{"compound": "LaIrCd", "space_group": "Cmcm", "method": "r²SCAN", "ω_p [eV]": 3.81, "RMS Fermi velocity [×10⁵ m/s]": 5.27, "product of resistivity and mean free path [×10⁻¹⁶ Ω m²]": 19.2, "minimum plasma energy ħω_p [eV]": 2.34, "maximum Drude plasma frequency [eV]": 4.88, "resistivity–mean free path product along the best axis [×10⁻¹⁶ Ω m²]": 11.9}
{"compound": "MgSc2Se3", "space_group": "Immm", "method": "r²SCAN", "ω_p [eV]": 3.85, "RMS Fermi velocity [×10⁵ m/s]": 4.79, "product of resistivity and mean free path [×10⁻¹⁶ Ω m²]": 16.8, "minimum plasma energy ħω_p [eV]": 2.32, "maximum Drude plasma frequency [eV]": 4.75, "resistivity–mean free path product along the best axis [×10⁻¹⁶ Ω m²]": 12.1}
{"compound": "WMo", "space_group": "Cmme", "method": "r²SCAN", "ω_p [eV]": 7.65, "RMS Fermi velocity [×10⁵ m/s]": 8.78, "product of resistivity and mean free path [×10⁻¹⁶ Ω m²]": 7.81, "minimum plasma energy ħω_p [eV]": 7.31, "maximum Drude plasma frequency [eV]": 7.95, "resistivity–mean free path product along the best axis [×10⁻¹⁶ Ω m²]": 7.04}
{"compound": "Y5W2C7", "space_group": "Cmmm", "method": "r²SCAN", "ω_p [eV]": 2.48, "RMS Fermi velocity [×10⁵ m/s]": 4.62, "product of resistivity and mean free path [×10⁻¹⁶ Ω m²]": 40.6, "minimum plasma energy ħω_p [eV]": 1.42, "maximum Drude plasma frequency [eV]": 3.08, "resistivity–mean free path product along the best axis [×10⁻¹⁶ Ω m²]": 29.1}
{"compound": "Ba3Rh3Sn", "space_group": "Cmcm", "method": "r²SCAN", "ω_p [eV]": 2.52, "RMS Fermi velocity [×10⁵ m/s]": 3.25, "product of resistivity and mean free path [×10⁻¹⁶ Ω m²]": 27.9, "minimum plasma energy ħω_p [eV]": 1.06, "maximum Drude plasma frequency [eV]": 3.77, "resistivity–mean free path product along the best axis [×10⁻¹⁶ Ω m²]": 13.2}
{"compound": "DyPt2Ge2", "space_group": "I4/mmm", "method": "r²SCAN", "ω_p [eV]": 5.29, "RMS Fermi velocity [×10⁵ m/s]": 6.42, "product of resistivity and mean free path [×10⁻¹⁶ Ω m²]": 12.1, "minimum plasma energy ħω_p [eV]": 4.90, "maximum Drude plasma frequency [eV]": 5.99, "resistivity–mean free path product along the best axis [×10⁻¹⁶ Ω m²]": 10.2}
{"compound": "La3Rh4Bi2Sb2", "space_group": "P-3m1", "method": "r²SCAN", "ω_p [eV]": 2.90, "RMS Fermi velocity [×10⁵ m/s]": 4.03, "product of resistivity and mean free path [×10⁻¹⁶ Ω m²]": 25.3, "minimum plasma energy ħω_p [eV]": 1.70, "maximum Drude plasma frequency [eV]": 3.34, "resistivity–mean free path product along the best axis [×10⁻¹⁶ Ω m²]": 19.6}
{"compound": "CaIn6Bi", "space_group": "Cmmm", "method": "r²SCAN", "ω_p [eV]": 5.97, "RMS Fermi velocity [×10⁵ m/s]": 8.90, "product of resistivity and mean free path [×10⁻¹⁶ Ω m²]": 13.0, "minimum plasma energy ħω_p [eV]": 5.76, "maximum Drude plasma frequency [eV]": 6.17, "resistivity–mean free path product along the best axis [×10⁻¹⁶ Ω m²]": 12.5}
{"compound": "KGaSnTe3", "space_group": "Cmcm", "method": "r2SCAN+rVV10", "ω_p [eV]": 1.23, "RMS Fermi velocity [×10⁵ m/s]": 5.94, "product of resistivity and mean free path [×10⁻¹⁶ Ω m²]": 206, "minimum plasma energy ħω_p [eV]": 0.44, "maximum Drude plasma frequency [eV]": 1.88, "resistivity–mean free path product along the best axis [×10⁻¹⁶ Ω m²]": 95.0}
{"compound": "Mg4In2Ga5", "space_group": "P2/m", "method": "r²SCAN", "ω_p [eV]": 7.11, "RMS Fermi velocity [×10⁵ m/s]": 10.2, "product of resistivity and mean free path [×10⁻¹⁶ Ω m²]": 10.7, "minimum plasma energy ħω_p [eV]": 6.08, "maximum Drude plasma frequency [eV]": 8.30, "resistivity–mean free path product along the best axis [×10⁻¹⁶ Ω m²]": 8.51}
{"compound": "WAs2", "space_group": "Cmc2_1", "method": "r²SCAN", "ω_p [eV]": 2.13, "RMS Fermi velocity [×10⁵ m/s]": 4.11, "product of resistivity and mean free path [×10⁻¹⁶ Ω m²]": 50.0, "minimum plasma energy ħω_p [eV]": 1.74, "maximum Drude plasma frequency [eV]": 2.30, "resistivity–mean free path product along the best axis [×10⁻¹⁶ Ω m²]": 39.1}
{"compound": "TaRu2", "space_group": "Pnma", "method": "r²SCAN", "ω_p [eV]": 3.57, "RMS Fermi velocity [×10⁵ m/s]": 3.47, "product of resistivity and mean free path [×10⁻¹⁶ Ω m²]": 14.2, "minimum plasma energy ħω_p [eV]": 2.56, "maximum Drude plasma frequency [eV]": 4.02, "resistivity–mean free path product along the best axis [×10⁻¹⁶ Ω m²]": 11.1}
{"compound": "Mn4NiPt5", "space_group": "Pmmm", "method": "r²SCAN", "ω_p [eV]": 2.95, "RMS Fermi velocity [×10⁵ m/s]": 3.20, "product of resistivity and mean free path [×10⁻¹⁶ Ω m²]": 21.5, "minimum plasma energy ħω_p [eV]": 2.65, "maximum Drude plasma frequency [eV]": 3.39, "resistivity–mean free path product along the best axis [×10⁻¹⁶ Ω m²]": 17.6}
{"compound": "Ti2Fe4Ga3", "space_group": "P-3m1", "method": "r²SCAN", "ω_p [eV]": 2.29, "RMS Fermi velocity [×10⁵ m/s]": 2.30, "product of resistivity and mean free path [×10⁻¹⁶ Ω m²]": 23.6, "minimum plasma energy ħω_p [eV]": 2.15, "maximum Drude plasma frequency [eV]": 2.35, "resistivity–mean free path product along the best axis [×10⁻¹⁶ Ω m²]": 22.6}
{"compound": "La3Ag2Ga9", "space_group": "Immm", "method": "r²SCAN", "ω_p [eV]": 3.44, "RMS Fermi velocity [×10⁵ m/s]": 5.35, "product of resistivity and mean free path [×10⁻¹⁶ Ω m²]": 24.1, "minimum plasma energy ħω_p [eV]": 3.01, "maximum Drude plasma frequency [eV]": 3.77, "resistivity–mean free path product along the best axis [×10⁻¹⁶ Ω m²]": 21.7}
{"compound": "SrAg6Al4", "space_group": "P-6m2", "method": "r²SCAN", "ω_p [eV]": 5.63, "RMS Fermi velocity [×10⁵ m/s]": 8.14, "product of resistivity and mean free path [×10⁻¹⁶ Ω m²]": 13.5, "minimum plasma energy ħω_p [eV]": 5.14, "maximum Drude plasma frequency [eV]": 6.51, "resistivity–mean free path product along the best axis [×10⁻¹⁶ Ω m²]": 10.6}
{"compound": "Ru4Ir3", "space_group": "P6_3/m", "method": "r²SCAN", "ω_p [eV]": 6.29, "RMS Fermi velocity [×10⁵ m/s]": 5.27, "product of resistivity and mean free path [×10⁻¹⁶ Ω m²]": 7.08, "minimum plasma energy ħω_p [eV]": 5.66, "maximum Drude plasma frequency [eV]": 7.40, "resistivity–mean free path product along the best axis [×10⁻¹⁶ Ω m²]": 4.96}
{"compound": "La3NiAl", "space_group": "P4_2/mnm", "method": "r²SCAN", "ω_p [eV]": 2.28, "RMS Fermi velocity [×10⁵ m/s]": 2.57, "product of resistivity and mean free path [×10⁻¹⁶ Ω m²]": 26.2, "minimum plasma energy ħω_p [eV]": 2.08, "maximum Drude plasma frequency [eV]": 2.38, "resistivity–mean free path product along the best axis [×10⁻¹⁶ Ω m²]": 24.4}
{"compound": "Ir2Zn3Ga", "space_group": "C2/c", "method": "r²SCAN", "ω_p [eV]": 3.90, "RMS Fermi velocity [×10⁵ m/s]": 5.01, "product of resistivity and mean free path [×10⁻¹⁶ Ω m²]": 17.7, "minimum plasma energy ħω_p [eV]": 3.33, "maximum Drude plasma frequency [eV]": 4.44, "resistivity–mean free path product along the best axis [×10⁻¹⁶ Ω m²]": 14.7}
{"compound": "CaLa5In6", "space_group": "Cmmm", "method": "r²SCAN", "ω_p [eV]": 3.04, "RMS Fermi velocity [×10⁵ m/s]": 4.61, "product of resistivity and mean free path [×10⁻¹⁶ Ω m²]": 28.2, "minimum plasma energy ħω_p [eV]": 2.92, "maximum Drude plasma frequency [eV]": 3.17, "resistivity–mean free path product along the best axis [×10⁻¹⁶ Ω m²]": 25.6}
{"compound": "CaYZn2Al2", "space_group": "P-3m1", "method": "r²SCAN", "ω_p [eV]": 4.11, "RMS Fermi velocity [×10⁵ m/s]": 5.90, "product of resistivity and mean free path [×10⁻¹⁶ Ω m²]": 17.9, "minimum plasma energy ħω_p [eV]": 4.10, "maximum Drude plasma frequency [eV]": 4.13, "resistivity–mean free path product along the best axis [×10⁻¹⁶ Ω m²]": 17.0}
{"compound": "Ba5BiP2", "space_group": "I4/mcm", "method": "r2SCAN+rVV10", "ω_p [eV]": 0.48, "RMS Fermi velocity [×10⁵ m/s]": 2.17, "product of resistivity and mean free path [×10⁻¹⁶ Ω m²]": 477, "minimum plasma energy ħω_p [eV]": 0.41, "maximum Drude plasma frequency [eV]": 0.52, "resistivity–mean free path product along the best axis [×10⁻¹⁶ Ω m²]": 431}
{"compound": "LiCr5Te8", "space_group": "F-43m", "method": "r2SCAN+rVV10", "ω_p [eV]": 1.28, "RMS Fermi velocity [×10⁵ m/s]": 3.07, "product of resistivity and mean free path [×10⁻¹⁶ Ω m²]": 111, "degree of spin polarization of the current [%]": 100}
{"compound": "Sr6NiPd", "space_group": "P-31c", "method": "r²SCAN", "ω_p [eV]": 1.59, "RMS Fermi velocity [×10⁵ m/s]": 2.62, "product of resistivity and mean free path [×10⁻¹⁶ Ω m²]": 55.1, "minimum plasma energy ħω_p [eV]": 1.46, "maximum Drude plasma frequency [eV]": 1.81, "resistivity–mean free path product along the best axis [×10⁻¹⁶ Ω m²]": 43.7}
{"compound": "HfZrPd2Cu2Al2", "space_group": "P-4m2", "method": "r²SCAN", "ω_p [eV]": 3.97, "RMS Fermi velocity [×10⁵ m/s]": 5.16, "product of resistivity and mean free path [×10⁻¹⁶ Ω m²]": 16.8, "minimum plasma energy ħω_p [eV]": 3.97, "maximum Drude plasma frequency [eV]": 3.98, "resistivity–mean free path product along the best axis [×10⁻¹⁶ Ω m²]": 16.7}
{"compound": "ScMnNiGe2", "space_group": "I-4m2", "method": "r²SCAN", "ω_p [eV]": 2.05, "RMS Fermi velocity [×10⁵ m/s]": 2.61, "product of resistivity and mean free path [×10⁻¹⁶ Ω m²]": 32.9, "minimum plasma energy ħω_p [eV]": 1.90, "maximum Drude plasma frequency [eV]": 2.31, "resistivity–mean free path product along the best axis [×10⁻¹⁶ Ω m²]": 26.7}
{"compound": "SrAgZn11", "space_group": "C2/m", "method": "r²SCAN", "ω_p [eV]": 5.85, "RMS Fermi velocity [×10⁵ m/s]": 7.89, "product of resistivity and mean free path [×10⁻¹⁶ Ω m²]": 12.4, "minimum plasma energy ħω_p [eV]": 5.02, "maximum Drude plasma frequency [eV]": 6.88, "resistivity–mean free path product along the best axis [×10⁻¹⁶ Ω m²]": 10.2}
{"compound": "Sc3PdCu2Al3", "space_group": "P-62m", "method": "r²SCAN", "ω_p [eV]": 3.98, "RMS Fermi velocity [×10⁵ m/s]": 4.58, "product of resistivity and mean free path [×10⁻¹⁶ Ω m²]": 15.0, "minimum plasma energy ħω_p [eV]": 2.99, "maximum Drude plasma frequency [eV]": 5.44, "resistivity–mean free path product along the best axis [×10⁻¹⁶ Ω m²]": 7.84}
{"compound": "La5Ru2Ag2", "space_group": "Cmce", "method": "r²SCAN", "ω_p [eV]": 2.33, "RMS Fermi velocity [×10⁵ m/s]": 3.18, "product of resistivity and mean free path [×10⁻¹⁶ Ω m²]": 31.5, "minimum plasma energy ħω_p [eV]": 1.68, "maximum Drude plasma frequency [eV]": 2.94, "resistivity–mean free path product along the best axis [×10⁻¹⁶ Ω m²]": 21.9}
{"compound": "Rh2IrPt9", "space_group": "P4/mmm", "method": "r²SCAN", "ω_p [eV]": 6.80, "RMS Fermi velocity [×10⁵ m/s]": 4.00, "product of resistivity and mean free path [×10⁻¹⁶ Ω m²]": 4.86, "minimum plasma energy ħω_p [eV]": 6.67, "maximum Drude plasma frequency [eV]": 6.86, "resistivity–mean free path product along the best axis [×10⁻¹⁶ Ω m²]": 4.71}
{"compound": "Mn3Ir", "space_group": "P6_3/mmc", "method": "r²SCAN", "ω_p [eV]": 3.69, "RMS Fermi velocity [×10⁵ m/s]": 3.81, "product of resistivity and mean free path [×10⁻¹⁶ Ω m²]": 15.0, "minimum plasma energy ħω_p [eV]": 3.07, "maximum Drude plasma frequency [eV]": 4.70, "resistivity–mean free path product along the best axis [×10⁻¹⁶ Ω m²]": 9.54}
{"compound": "FeZnGe", "space_group": "Pmmm", "method": "r²SCAN", "ω_p [eV]": 2.01, "RMS Fermi velocity [×10⁵ m/s]": 2.48, "product of resistivity and mean free path [×10⁻¹⁶ Ω m²]": 37.5, "minimum plasma energy ħω_p [eV]": 1.17, "maximum Drude plasma frequency [eV]": 2.37, "resistivity–mean free path product along the best axis [×10⁻¹⁶ Ω m²]": 27.0}